Calculated properties

Q: What does PBE give for Ba₃BAsO₃ (P6₃/mmc) (remark: doubtful)?
A: The hole mass (harmonic mean over directions) is 0.726 m_e.

Task: estimate the PBEsol result for SnGeSi2O8 (P1) (+2.4% biaxial strain in the (001) plane) (remark: doubtful).
Answer: hole mass (harmonic mean over directions) 3.073 m_e